r²SCAN+SOC predicts that the (1 0 1) facet of Zr4CoGa intermetallic in No. 124 (4.1 Å slab) has a density of electronic states g(E) within roughly 0.2 eV on either side of the Fermi level of 1.102 states/eV per atom.
LDA gives Te_S (site 2 of 4) in MgZn3S2Se2 in No. 156 (1 out of 12) (remark: doubtful: it includes the strain energy of another functional's geometry) a substitution energy of 1.06 eV.
SOGGA predicts that SnIn2GeP4 in Fmm2 has a density of electronic states g(E) within roughly 0.4 eV on either side of the Fermi level of 0.174 states/eV per atom.
r2SCAN predicts that Ga_Cu in calcium copper oxide Ca2CuO3 in No. 71 (1 out of 5) has a substitution energy of -0.95 eV.